Simulation summary

In2Al3P4As (R3m) by revTPSS (remark: doubtful: it includes the strain energy of another functional's geometry) → formation energy -0.37 eV/atom
GeSb2Te4 (I-4m2) by PET-OMat-S (machine-learned potential) → formation energy -0.02 eV/atom; vs experiment: GeSb2Te4 (phase not stated): formation enthalpy = -92 kJ/mol
TiGe2O6 (C222) by AM05 → formation energy -2.01 eV/atom
Sn3Ge5C2 (Imm2) by revPBE+D3(BJ) (remark: doubtful: it includes the strain energy of another functional's geometry) → formation energy 0.57 eV/atom
WP (P-6m2) by r2SCAN → formation energy -0.41 eV/atom
YScAlN3 (P3m1) by LDA (remark: doubtful: it includes the strain energy of another functional's geometry) → formation energy -1.83 eV/atom
MgZr2O5 (Cmcm) by PBE (remark: doubtful: it includes the strain energy of another functional's geometry) → formation energy -3.24 eV/atom
γ-MoNi3 by PET-OMat-S (machine-learned potential) → formation energy -0.10 eV/atom
TaNb2C3 (P-3m1) by PBEsol → formation energy -0.66 eV/atom
ordered ZnGa1.75Al0.25 (Amm2) by WC → formation energy 0.00 eV/atom
LuTiGe (P4/nmm) by MACE-MPA-0 (machine-learned potential) → formation energy -0.72 eV/atom
WN (P63/mmc) by PET-OMAD-S (machine-learned potential) → formation energy -0.38 eV/atom; vs experiment: WN (δ, WC-type, P-6m2): formation enthalpy = -24.5 kJ/mol (298 K)